formula & symmetry & method & electron density of states mass [m_e] & effective density of conduction states at 300 K [per cm³] & distance to the next conduction band [eV] & hole mass [m_e] & hole density of states mass [m_e] & effective density of valence states at 300 K [per cm³] \\
\hline
C13H11NO4 & P-1 & r2SCAN+rVV10 & 8.1 & 5.7e+20 & 0.05 & 14 & 9.7 & 7.6e+20 \\